DFT (r2SCAN) gives the (001) surface of CaGe(PO4)2 (space group C2/m) (ending in half a plane of Ca over O) a shift of the outer Ca atoms toward the vacuum, relative to the slab midplane of -0.41 Å.
DFT (r2SCAN) predicts that a dilute Al impurity in Ni2In-type MnPtGa (remark: it replaces Ga) has a heat of solution ΔH_sol at the solubility limit of -0.01 eV and a ΔV on adding the solute of -0.4 Å³ per solute atom.
r2SCAN+rVV10 predicts that the (103) surface plane of BaPd₂Sb₂ (space group I4/mmm, #139) (top layer Pd, then Sb) has a shift of the outer Pd atoms toward the vacuum, relative to the slab midplane of -0.61 Å.
DFT (r2SCAN) gives the (100) surface plane of V₄MoSb₄ (space group I4/m, #87) (top layer Sb, then V) a shift of the outer Sb atoms toward the vacuum, relative to the slab midplane of 0.05 Å.
hybrid DFT (HSE06) gives Mn on Hf's site in Ba2HfO4 (space group I4/mmm) a (+1/0) defect level above the top of the valence band of 0.20 eV, a (+1/0) defect level below the bottom of the conduction band of 4.65 eV, a (0/-1) defect level above the top of the valence band of 2.04 eV, a (0/-1) defect level below the bottom of the conduction band of 2.82 eV, a (-1/-2) defect level above the top of the valence band of 3.17 eV and a (-1/-2) defect level below the bottom of the conduction band of 1.68 eV.
r2SCAN on a learned potential's paths gives Oᵢ diffusion in ordered Mg₀.₁₂₅Zn₀.₈₇₅O (space group P3m1, #156) (path: the easiest) a barrier height for migration of 1.20 eV.
r2SCAN with HSE06 band edges predicts that Sb on Ge's site in Be2Ge2As3P (space group C2) (in the growth that favours it most) has an E_f(q = +1, E_F = E_VBM) of 0.42 eV and an E_f(q = 0, E_F = E_VBM) of 1.56 eV.
DFT (r2SCAN) predicts that the (001) surface of Fe7Zn (space group I4/mmm) (ending in 2 Fe over 2 Fe and 2 Fe) has a work function Φ of 3.72 eV.
DFT (r2SCAN) predicts that a neutral Cd vacancy (V_Cd) in Pb₂CdTeO₆ (space group C2/c, #15) (Cd-rich) has an unrelaxed E_form of 5.57 eV and a change in net magnetisation of 0.0 Bohr magnetons.
DFT (r2SCAN) gives the (001) surface plane of NbRh₂ (space group Cmmm, #65) (top layer a half-occupied layer of Nb₂Rh, then 3 Rh) a work function Φ of 4.05 eV.
DFT (r2SCAN) gives the (10-11) surface plane of TbTc₂ (space group P6₃/mmc, #194) (top layer TbTc, then Tb) a work function Φ of 2.91 eV.
DFT (r2SCAN) predicts that the (111) surface of L12 MnZn3 (space group Pm-3m) (ending in MnZn3 over MnZn3) has a work function Φ of 4.47 eV.
r2SCAN with HSE06 band edges gives a S-on-Ga antisite defect (S_Ga) in Y₃GaS₆ (space group Cmc2₁, #36) a (+3/+2) defect level above the top of the valence band of 0.01 eV, a (+3/+2) defect level below the bottom of the conduction band of 3.08 eV, a (+2/+1) defect level above the top of the valence band of 0.27 eV, a (+2/+1) defect level below the bottom of the conduction band of 2.83 eV, a (0/-1) defect level above the top of the valence band of 1.06 eV and a (0/-1) defect level below the bottom of the conduction band of 2.03 eV.
r2SCAN with HSE06 band edges predicts that an O vacancy (V_O) in BaHI₃O₉ (space group P2₁/c, #14) (site 4e at 0.23 0.63 0.49) (remark: further charges may be stable) has a (+2/+1) defect level above the top of the valence band of 1.61 eV, a (+2/+1) defect level below the bottom of the conduction band of 3.12 eV, a (+1/0) defect level above the top of the valence band of 1.67 eV and a (+1/0) defect level below the bottom of the conduction band of 3.07 eV.
r2SCAN+rVV10 gives the (001) surface of Ca2SnSe3 (space group Immm) (ending in half a plane of SnSe over CaSe) a shift of the outer Sn atoms toward the vacuum, relative to the slab midplane of -0.28 Å and a shift of the outer Se atoms toward the vacuum, relative to the slab midplane of -0.12 Å.
r2SCAN with HSE06 band edges predicts that Sb-site C (C_Sb) in MgTa₂Ir₃Sb₃ (space group Cc, #9) (site 4a at 0.25 0.25 0.26, in the growth that favours it most) has an E_f(q = +1, E_F = E_VBM) of 5.82 eV, an E_f(q = 0, E_F = E_VBM) of 5.37 eV and an E_f(q = -1, E_F = E_VBM) of 6.12 eV.
hybrid DFT (HSE06) predicts that the (133) surface plane of Ca₄ZrN₄ (space group P-1, #2) (top layer Ca₄ZrN₄, then Ca₄ZrN₄, from the bulk band edges) has an E_vac − E_CBM of 0.88 eV.
hybrid DFT (HSE06) gives the (11-20) surface plane of PbPtF₆ (space group R-3m, #166) (top layer 2 F, then PbPtF₂, from the bulk band edges) a valence band maximum below the vacuum level of 9.48 eV.
PBE0 gives the Al–C complex (Al_Si–C_Si) in α-quartz SiO₂ (space group P3₂21, #154) an E_bind ((Al_Si–C_Si)• from Al_Si× + C_Si•, > 0 is attractive) of 0.80 eV, an E_bind ((Al_Si–C_Si)× from Al_Si× + C_Si×, > 0 is attractive) of 1.16 eV and an E_bind ((Al_Si–C_Si)′ from Al_Si′ + C_Si×, > 0 is attractive) of 0.43 eV.
DFT (r2SCAN) gives Ge and Si on each other's sites in Ni4Ge3Si (space group P21/m) (charge: 0) a total energy change on exchanging the positions of two nearby atoms of -0.03 eV.
DFT (r2SCAN) gives the (100) surface of β-Ga2O3 (space group C2/m) (ending in O over GaO) an azimuthally averaged tensile surface stress of 2.8 N/m.
DFT (r2SCAN) gives the (110) surface plane of pseudocubic Si₃P₄ (space group P-43m, #215) (top layer P, then 2 Si, from the bulk band edges) an E_vac − E_CBM of 4.58 eV.
DFT (r2SCAN) predicts that a neutral Cu vacancy (V_Cu) in wurtz-stannite Cu₂HgSiS₄ (Cu-rich) has an unrelaxed E_form of 0.70 eV.
hybrid DFT (HSE06) predicts that Cl on O's site in Li2O2 (space group P-62m) (site 2e at 0 0 0.31) has a (+1/0) defect level above the top of the valence band of 1.27 eV, a (+1/0) defect level below the bottom of the conduction band of 2.96 eV, a (0/-1) defect level above the top of the valence band of 2.14 eV and a (0/-1) defect level below the bottom of the conduction band of 2.09 eV.